Calculated properties

Q: What does DFT (PBE) give for the (11-20) face of CuPt-ordered In2AsSb (film thickness 8.9 Å) (remark: doubtful: it includes the strain energy of another functional's geometry)?
A: The surface energy is 0.37 J/m².

Task: estimate the DFT (PBE) result for the (100) face of orthorhombic IrNiGe2 [Pmn2_1] (film thickness 7.3 Å).
Answer: surface energy 1.55 J/m²

Q: What does DFT (PBEsol) give for the (010) surface of CaF2 [Pnma] (3.6 Å film) (remark: doubtful: it includes the strain energy of another functional's geometry)?
A: The surface energy is 0.36 J/m².
When CaF2 (fluorite, Fm-3m) is measured, the surface energy is 0.45 J/m² (controlled cleavage).

Q: What does MACE-MPA-0 (machine-learned potential) give for the (100) face of tetragonal HfSiO [P4/nmm] (film thickness 4.9 Å)?
A: The surface energy is 1.27 J/m².